Computed values

We ran VASP (HSE06 single points, Freysoldt) on threefold vacancy in HfO2, 5 nm on 3 nm of SiO2 and found that its binding energy Eb is 0.000 eV, its memory window is 4.96 V, its common logarithm of the retention lifetime in seconds is 5.73 and its log10 erase time (s) is -0.359.